DFT results

crystal & case & functional & result \\
\hline
gaseous SnMe3Br⁻ & doublet, anion of: bromotrimethyltin & ωB97X-D3(BJ) & highest Hirshfeld spin population on one methyl ligand 0.18; Hirshfeld spin population on the Br atom 0.19 \\
gaseous SiMe3(NHtBu)⁺ & doublet, cation of: (tert-butylamino)trimethylsilane & ωB97X-D3(BJ) & highest Hirshfeld spin population on one methyl ligand 0.03; Hirshfeld spin population on the tert-butylamido ligand 0.91 \\